{"compound": "Ta7LuO19", "space_group": "P-6c2", "method": "r2SCAN meta-GGA", "rms displacement along one axis at 298 K (Lu) [Å]": 0.095, "rms displacement along one axis at 298 K (Ta) [Å]": 0.062, "rms displacement along one axis at 298 K (O) [Å]": 0.084}